First-principles data

| formula | system | method | remark | thermochemical threshold energy at 0 K [eV] |
|---|---|---|---|---|
| gas-phase dissociative electron attachment e⁻ + BH2Me → BH2 + CH3⁻ | - | CCSD(T)//ωB97X-D3(BJ) | not checked against measurements | 4.41 |
| formation of neutral H and a weakly bound [GaH2(thf)]⁻ fragment cluster by DEA to GaH3(thf) in the gas phase | thf: tetrahydrofuran | r²SCAN-D4//ωB97X-D3(BJ) | not checked against measurements | 2.65 |
| the gas-phase dissociative electron attachment e⁻ + ZnEt2(PMe3) → ZnEt(PMe3)⁻ (as loosely held pieces) + C2H5 | - | B2GP-PLYP-D3(BJ)//ωB97X-D3(BJ) | not checked against measurements | 2.16 |
| dissociative electron ionisation of an isolated SbO2Cl molecule into SbO2⁺, atomic chlorine and 2 outgoing electrons | - | r²SCAN-D4//ωB97X-D3(BJ) | not checked against measurements; a ground state's spin is unsure | 12.59 |